Crystal & Theory & Remark & G$_{ads}$ (harmonic), 10 Pa, 200 °C [eV] & G$_{ads}$ (harmonic), 10 Pa, 300 °C [eV] & G$_{ads}$ (harmonic), 10 Pa, 400 °C [eV] \\
\hline
CH$_{3}$CCH bound to the silicon-terminated (10-11) face of hexagonal-phase MoSi$_{2}$ & r2SCAN+rVV10//rev-vdW-DF2 & the same calculation in rev-vdW-DF2 missed its lab check on binding energies & -1.46 & -1.18 & -0.90 \\
cyclo[C(CH$_{2}$)CHCHCHCH] surface species on rhodium (111) & r2SCAN+rVV10//rev-vdW-DF2 & the same calculation in rev-vdW-DF2 missed its lab check on binding energies; the slab's lower magnetic state isn't used & -2.78 & -2.49 & -2.20 \\